First-principles data

According to r2SCAN+rVV10, OH adsorbed on bare Cu(100) (coverage 0.99 per nm², intact) has a minimum O-Cu distance between adsorbate O and surface Cu of 2.14 angstrom and a maximum adsorption-induced O–H bond length change of -0.006 angstrom.
At the r2SCAN+rVV10 level, O3 on clean Cu2O(111) (not dissociated, surface concentration 0.81E14 cm-2) (remark: the gap nearly closes, so it's sensitive to the cell and method; distant slab atoms move, so it may depend on the cell's size; the surface is metastable, as it has a lower form) shows a minimum O-Cu distance between adsorbate O and surface Cu of 1.86 angstrom and a largest change in O-O bond length on adsorption of 0.171 angstrom.